Simulation summary

At the PET-OMat-S (machine-learned potential) level, Co3Zn2Ga in P-3m1 shows a lowest optical phonon at the zone centre (negative if imaginary) of 133.4 cm⁻¹.
At the SevenNet-l3i5 (machine-learned potential) level, Sc4NbP5 in Immm shows a formation energy of -1.36 eV/atom.
According to HSE06, Cs2LuScS4 in R-3m has a theoretical smallest direct gap of 3.529 eV, a shear modulus (Hill average) of 29.37 GPa, a Young's modulus (Hill average) of 72.97 GPa, an elastic constant C11 of 88.80 GPa, an elastic constant C12 of 25.29 GPa and an elastic constant C13 of 24.25 GPa.
Experiment gives Co2Si (Pnma) a band gap of 0 eV (metallic, no gap). At the AM05 level, Co2Si in Fm-3m shows a theoretical band gap of 0.00 eV.